crystal & system & theory & remark & 0 K thermochemical threshold energy [eV] \\
\hline
gas-phase dissociative electron attachment e⁻ + Cr(acac)2 → Cr(acac)⁻ + acac & acac: acetylacetonato & PBE0-D3(BJ)//ωB97X-D3(BJ) & not checked against measurements & 4.75 \\
the gas-phase dissociative electron attachment e⁻ + FeCl(CO) → Fe(CO) + Cl⁻ & - & PBE0-D3(BJ)//ωB97X-D3(BJ) & not checked against measurements; a ground state's spin is unsure & 1.30 \\
gas-phase dissociative electron attachment e⁻ + AlMe(hfac) → AlMe + hfac⁻ & hfac: hexafluoroacetylacetonato & B2GP-PLYP-D3(BJ)//ωB97X-D3(BJ) & not checked against measurements & 1.24 \\
gas-phase DEA reaction TaHCl$_4$ + e⁻ → TaHCl$_3$⁻ + Cl & - & CCSD(T)//ωB97X-D3(BJ) & not checked against measurements & 2.30 \\
gas-phase DEA reaction Zr(O)H + e⁻ → ZrH⁻ + O & - & ωB97M-V//ωB97X-D3(BJ) & not checked against measurements & 7.11 \\
EI fragmentation (CF$_3$CO)$_2$O + e⁻ → [CF$_3$CO]⁺ + CF$_3$CO$_2$ + 2e⁻ (gas phase) & parent molecule: trifluoroacetic anhydride & PBE0-D3(BJ)//ωB97X-D3(BJ) & - & 12.42 \\
gas-phase dissociative electron attachment e⁻ + MoO(acac) → Mo(acac)⁻ + O & acac: acetylacetonato & r²SCAN-D4//ωB97X-D3(BJ) & not checked against measurements; a ground state's spin is unsure & 6.35 \\
the gas-phase dissociative electron attachment e⁻ + WH2Cl → WH2⁻ + Cl & - & r²SCAN-D4//ωB97X-D3(BJ) & not checked against measurements & 3.79 \\
gas-phase dissociative electron attachment e⁻ + Zn(OtBu) → Zn + OtBu⁻ & - & r²SCAN-D4//ωB97X-D3(BJ) & not checked against measurements & -0.33 \\
gas-phase DEA reaction TeO$_2$Br + e⁻ → TeOBr⁻ + O & - & PBE0-D3(BJ)//ωB97X-D3(BJ) & not checked against measurements; a ground state's spin is unsure & 0.19 \\
gas-phase dissociative electron attachment e⁻ + Si(NHtBu) → Si⁻ + NHtBu & - & B2GP-PLYP-D3(BJ)//ωB97X-D3(BJ) & not checked against measurements & 2.93 \\
EI fragmentation Nb(NH$_2$)$_2$ + e⁻ → [NH$_2$]⁺ + Nb(NH$_2$) + 2e⁻ (gas phase) & - & B2GP-PLYP-D3(BJ)//ωB97X-D3(BJ) & not checked against measurements & 15.15 \\
gas-phase dissociative electron attachment e⁻ + Hguan → CH3CHNHC(N(CH3)2)NCH(CH3)2 + CH3⁻ & parent molecule: N,N'-diisopropyl-N'',N''-dimethylguanidine & B2GP-PLYP-D3(BJ)//ωB97X-D3(BJ) & not checked against measurements & 3.45 \\
gas-phase electron–ReS3 collision process yielding the ReS2⁺ fragment ion, a neutral S atom and 2 free electrons & - & CCSD(T)//ωB97X-D3(BJ) & not checked against measurements; some of this molecule's thresholds have a large triples correction; a ground state's spin is unsure & 13.26 \\
the gas-phase ion-pair formation e⁻ + AlCl2(OEt) → AlCl(OEt)⁺ + Cl⁻ + e⁻ & - & CCSD(T)//ωB97X-D3(BJ) & not checked against measurements & 8.74 \\
gas-phase dissociative electron attachment e⁻ + AlMe(NMe2)2 → AlMe(NMe2)⁻ + NMe2 & - & r²SCAN-D4//ωB97X-D3(BJ) & not checked against measurements & 2.75 \\
gas-phase dissociative electron attachment e⁻ + Co(CO)2(NO)(NCMe) → Co(CO)2(NCMe)⁻ + NO & NCMe: acetonitrile & ωB97M-V//ωB97X-D3(BJ) & not checked against measurements; the double hybrid and the other functionals disagree; spin-contaminated & 1.46 \\
gas-phase dissociative ionization e⁻ + AlMeEt → AlEt⁺ + CH3 + 2 e⁻ & - & B2GP-PLYP-D3(BJ)//ωB97X-D3(BJ) & not checked against measurements & 9.28 \\
the gas-phase dissociative ionization e⁻ + GaMe2(NC4H8) → GaMe(NC4H8) + CH3⁺ + 2 e⁻ & ligand: pyrrolidino & ωB97M-V//ωB97X-D3(BJ) & not checked against measurements & 13.04 \\
the gas-phase dissociative electron attachment e⁻ + AlHMe2 → AlHMe⁻ + CH3 & - & CCSD(T)//ωB97X-D3(BJ) & not checked against measurements & 2.53 \\
EI fragmentation CH$_2$FCH$_2$ + e⁻ → [CH$_2$]⁺ + CH$_2$F + 2e⁻ (gas phase) & parent molecule: 2-fluoroethyl radical & r²SCAN-D4//ωB97X-D3(BJ) & not checked against measurements & 14.67 \\
gas-phase dissociative ionization e⁻ + AlH(OtBu) → Al(OtBu)⁺ + H + 2 e⁻ & - & B2GP-PLYP-D3(BJ)//ωB97X-D3(BJ) & not checked against measurements & 9.78 \\
gas-phase dissociative electron attachment e⁻ + Ga(OMe)3 → Ga(OMe)2 + OCH3⁻ & - & B2GP-PLYP-D3(BJ)//ωB97X-D3(BJ) & not checked against measurements & 2.26 \\
gas-phase dissociative electron attachment e⁻ + GaMe2(NiPr2) → GaMe(NiPr2) + CH3⁻ & - & PBE0-D3(BJ)//ωB97X-D3(BJ) & not checked against measurements & 3.24 \\